First-principles data

Formula & Symmetry & Theory & net magnetization [μ_B/atom] \\
\hline
tetragonal Sr$_{2}$Cu$_{2}$ZnO$_{2}$S$_{2}$ & No. 139 & DFT-HSE06 & 0.00 \\